1. YScAlN3 (P3m1), +1% uniaxial strain along [0001]: PET-OMat-S (machine-learned potential) atomic volume 11.6 A^3/atom
2. Zn<sub>3</sub>Cd<sub>2</sub>MgTe<sub>6</sub> (Pmm2): HSE06 calculated bandgap 2.02 eV
3. K<sub>3</sub>FrBr<sub>4</sub> (Cmmm): HSE06 atomic volume 41.1 A^3/atom
4. Si2STeSe2 (Cm): DD-RSH-CAM calculated minimum direct band gap 3.050 eV
5. RbPSSe<sub>2</sub> (Immm): r2SCAN (remark: doubtful) m<sub>e</sub>* 0.72 m₀
6. LiAg3TiSe4 (P-43m): TM heat of formation -0.54 eV atom⁻¹
7. CdHg<sub>2</sub>STe<sub>2</sub> (Cm): HSE06 m<sub>e</sub>* 0.04 m₀
8. ordered CuIn<sub>0.5</sub>Ga<sub>0.5</sub>O<sub>2</sub> (P2/m): PET-OMAD-S (machine-learned potential) atomic volume 12.2 A^3/atom
9. BiAgMg (P6<sub>3</sub>mc): vdW-DF-cx+U atomic volume 24.3 A^3/atom
10. RuAlAs (P4/nmm): r2SCAN phonon-limited in-plane resistivity ρ<sub>ab</sub> at room temperature 68.43 uOhm cm, phonon contribution to the c-axis resistivity at room temperature 27.79 uOhm cm, electron-phonon coupling constant λ 0.333, electron mean free path λ (300 K) 7.678 nm
11. ordered GaP<sub>0.75</sub>As<sub>0.25</sub> (P3m1): r2SCAN+D4 calculated minimum direct band gap 1.385 eV
12. LaBaNO (R3m), +1.5% biaxial strain in the (10-10) plane: PBEsol atomic volume 19.6 A^3/atom
13. SnCaN2 (I-42d, #122): r2SCAN+D3(BJ)-ATM m<sub>e</sub>* 0.27 m₀
14. Sc6In3P2N (C2/m): r2SCAN atomic volume 20.4 A^3/atom
15. PtTa (Pmma): HSE06 (remark: doubtful: the average over energy may be far from the value at the Fermi level itself, and can even change the other way) N(E) within ~0.2 eV of E<sub>F</sub> 0.625 states/eV per atom
16. Lu<sub>3</sub>MgO (Pm-3m): LDA N(E) within ~0.2 eV of E<sub>F</sub> 0.475 states/eV per atom